LDA run on rutile TiO2 with 1 Al for Ti and 1 interstitial H in 8 formula units, lowest arrangement found, (110) film clamped to the lattice of SnO2, space group P1 (remark: not checked against measurements) finished: calculated VBM–CBM gap = 2.40 eV
HSE06 on r2SCAN+rVV10 geometries run on unsupported 8-cation-layer (011) slab cleaved from ferroelectric o-Hf₀.₅Zr₀.₅O₂ (Pca21), P along c, Hf and Zr ordered on alternate planes, 3 NH substituted for as many O per 37 Å² on each face (remark: not checked against measurements; it may have no barrier to the lower form; sensitive to the arrangement of H; only metastable) finished: vacuum level offset ΔE_vac (positive polar face minus negative polar face) = -0.82 eV
PBEsol on HSE06 geometries run on c-silicon, Sb–vacancy pair (VSi–SbSi), charge -2, spin 1/2, about D3d symmetry, nucleus: Si with 3 Si at 2.34 to 2.39 Å and 1 Sb at 2.82 Å, with the most spin, mean of 6 alike (remark: probably depends on the cell's size; sensitive to the k-mesh; rough, as it's sensitive to the k-mesh; the isotropic part lacks core polarization) finished: ²⁹Si isotropic hf coupling (A_xx + A_yy + A_zz)/3 = -26.7 MHz, ²⁹Si dipolar hyperfine coupling T (A∥ = a_iso + 2T) = -4.73 MHz
LAK on r2SCAN geometries run on a-InGaZnO₄ model prepared by cooling at 270 K/ps, Zn atom (bonded to 4 O; 3.18 Å from the defect) at interstitial H (charge -1; as a hydroxyl; nearest metals Ga at 2.3 Å, Ga at 2.3 Å, Zn at 2.4 Å, Zn at 2.5 Å and In at 3.2 Å) (remark: such values missed their lab check; a learned potential made the glass; metals trap two of the electrons, and in HSE06 such forms are almost never as stable as charge +1; includes a lasting rearrangement of the glass) finished: ⁶⁷Zn quadrupole coupling constant (C_Q) = -21.0 MHz
optB88-vdW//rev-vdW-DF2 run on BCl* + * → B* + Cl* on Ru(0001), with * a surface site (remark: not checked against measurements) finished: ΔE_rxn (species adsorbed separately) = -0.28 eV
ωB97M-V//ωB97X-D3(BJ) run on the gas-phase dissociative electron attachment e⁻ + WH2Cl4 → WHCl4 + H⁻ (remark: not checked against measurements) finished: thermodynamic threshold energy at 0 K = 1.11 eV
r2SCAN-D4//ωB97X-D3(BJ) run on Br⁻ formation via the gas-phase ion-pair process PbBr + e → Br⁻ + Pb⁺ + e (remark: not checked against measurements) finished: thermodynamic threshold energy at 0 K = 6.71 eV
RPBE run on a 4-atom Ni cluster on Ti(0001), lowest form found, unreacted with the surface (remark: the same calculation in r2SCAN+rVV10 missed its lab check; the slab's magnetism may be an artefact; a cluster changed between flat and heaped in this method) finished: energy per atom to break the cluster up completely into isolated adatoms on the surface = 0.15 eV, binding energy of one atom to the rest of the adsorbed cluster, relative to an isolated adatom (positive if bound) = 0.24 eV, formation energy per metal atom (reference: bulk metal) = -0.40 eV, binding energy per atom relative to free atoms (positive = bound) = 4.53 eV, energy required to break up into separate 2- and 2-atom clusters on the surface = 0.34 eV
CCSD(T)//ωB97X-D3(BJ) run on dissociative ionization of gaseous SiH₂(OH) to SiH₂⁺ + OH + 2e⁻ by electron impact (remark: not checked against measurements) finished: thermodynamic threshold energy at 0 K = 13.33 eV
PBEsol run on iridium (Ir) in Fm3̄m, step edge parallel to [010] between (100) terraces, non-reconstructed (501) vicinal slab, 1 ML step height, 9.6 Å terrace width (remark: the same calculation in r2SCAN+rVV10 missed its lab check) finished: E_step per period along the step = 533 meV, step line energy = 138.9 meV/Å
ωB97M-V//ωB97X-D3(BJ) run on the gas-phase dissociative ionization e⁻ + WF3Cl → WF3⁺ + Cl + 2 e⁻ (remark: not checked against measurements; a ground state's spin is unsure; spin-contaminated) finished: thermodynamic threshold energy at 0 K = 12.27 eV
r2SCAN+rVV10 run on rock salt AlN with Mg on 12.5% of the cation sites and Mo on 4.17% of the cation sites, stress-free, one quasi-random Al40Mg6Mo2N48 cell (remark: this method missed its lab check) finished: energy above the wurtzite phase = 185.7 meV per formula unit